Crystal & Space group & Case & Functional & Binding energy with respect to EF [eV] & XPS chemical shift [eV] & Initial-state core-level shift [eV] & Screening contribution to the core-level shift [eV] \\
\hline
C49 hafnium digermanide & - & Hf 4f photoelectron line, reference: hafnium, in space group 194 & r2SCAN meta-GGA & 14.96 & 0.76 & 0.69 & 0.07 \\
Ti2Pd3 & Cmcm & Ti 2p core level, reference: titanium, in space group 194 & r2SCAN meta-GGA & 454.52 & 0.72 & 0.87 & -0.15 \\
Chevrel-phase Mo3Te4 & - & Mo 3d photoelectron line, reference: molybdenum, in space group 229 & r2SCAN meta-GGA & 227.22 & -0.68 & -0.59 & -0.10 \\
AlO4V2 & I41/amd, #141 & Al 2p photoelectron line, reference: aluminium, in space group 225 & r2SCAN meta-GGA & 74.09 & 1.39 & -0.22 & 1.61 \\